Computed values

With LAK, we obtain for cubic Sr₂TiPbO₆ (Fm3̄m) an orientationally averaged effective hole mass (harmonic average) of 1.215 m_e.
Calculations on HgZn3S4 (Cm) with mBJ yield a computed band-gap energy of 2.47 eV.